compound  system  theory  remark  highest temperature of the ALD window (scanned from 50 to 400 °C) [°C]
Rh(EtCp)(COD)/purge/O3/purge recipe for thermal ALD of Rh on Rh(211)  doses: 10 Pa for 2 s then 100 Pa for 10 s, with 5 s purges, cod: 1,5-cyclooctadiene  a mean-field microkinetic model on r2SCAN+rVV10//rev-vdW-DF2 (worse than guessing on published processes)  this model missed its lab check; depends on steps whose barriers are unknown; every site acts as a step edge in the model; the precursor already loosens a ligand as it lands; the model has no sink for the precursor's carbon, so any that stays limits growth; no sign that the precursor is stable; crowding rests on a rough rule; saturation is unsure, as dense layers rebuild the surface; the slab's lower magnetic state isn't used  400
Ir deposited on Ir(100) by thermal ALD with alternating Ir(MeCp)(CHD) and H2O pulses  doses: 10 Pa for 2 s then 100 Pa for 10 s, with 5 s purges, chd: 1,3-cyclohexadiene  a mean-field microkinetic model on rev-vdW-DF2 (worse than guessing on published processes)  this model missed its lab check; the precursor already loosens a ligand as it lands; the model has no sink for the precursor's carbon, so any that stays limits growth; no sign that the precursor is stable; the precursor may go on decomposing, so the real window may end far lower; the film may be impure  400